La4Fe3RuO12 in No. 2 by r2SCAN+U → net magnetization 0.20 Bohr magnetons per atom
WCCl in No. 59 by r2SCAN+rVV10 → net magnetization 0.00 Bohr magnetons per atom
Sc3Co2Si3 in No. 63 by DFT (r2SCAN) (remark: the magnetic order is undecided) → net magnetization 0.00 Bohr magnetons per atom
Mn2O3 in No. 43 by r2SCAN+U → net magnetization 1.60 Bohr magnetons per atom
FeCoSi in No. 71 by DFT (r2SCAN) → net magnetization 1.00 Bohr magnetons per atom
GaVO4 in No. 227 by DFT (r2SCAN) → net magnetization 0.00 Bohr magnetons per atom
Y2VO4(AsO4) in I-4m2 by DFT (r2SCAN) → net magnetization 0.00 Bohr magnetons per atom
Cu2ZnSiS4 in Pmn21 by DFT-PBE → net magnetization 0.00 Bohr magnetons per atom
NaSbS2 in No. 43 by HSE06+D3 → net magnetization 0.00 Bohr magnetons per atom
NaBaN in P-62m by DFT (r2SCAN) → net magnetization 0.00 Bohr magnetons per atom
CsScBr3 in P63/mmc by DFT (r2SCAN) → net magnetization 0.00 Bohr magnetons per atom
SrCa5Sn3 in P3m1 by DFT (r2SCAN) → net magnetization 0.00 Bohr magnetons per atom
Rb2MgCrCl6 in No. 139 by r2SCAN+U+rVV10 → net magnetization 0.40 Bohr magnetons per atom
TlAgV2O6 in No. 15 by DFT (r2SCAN) → net magnetization 0.00 Bohr magnetons per atom
Cs2TiF6 in No. 164 by hybrid DFT (HSE06) → net magnetization 0.00 Bohr magnetons per atom
Tl4CrMoCl8 in P4mm by r2SCAN+U+rVV10 → net magnetization 0.00 Bohr magnetons per atom